Computed values

crystal, space group, case, theory, remark, result
SrSnO₃ (strontium stannate), "Pm-3m, no. 221", lattice fixed to that of SrTiO₃, DFT-PBE, -, lowest optical phonon at the zone centre (negative if imaginary) 125.5 cm⁻¹
InGaO₃, "R3c, no. 161", -3% (0001) biaxial strain, DFT-PBEsol, -, lowest optical phonon at the zone centre (negative if imaginary) 138.5 cm⁻¹; mean electronic relative permittivity 4.581; long-wavelength refractive index (mean over directions) 2.140
Re₃Mn₃In₂C₂, "P-4m2, no. 115", -, PET-OMat-S (machine-learned potential), not the ground state, lowest optical phonon at the zone centre (negative if imaginary) 70.74 cm⁻¹
NbP (niobium phosphide), "P-6m2, no. 187", -2.25% (10-10) biaxial strain, DFT-r2SCAN, -, lowest optical phonon at the zone centre (negative if imaginary) 341.4 cm⁻¹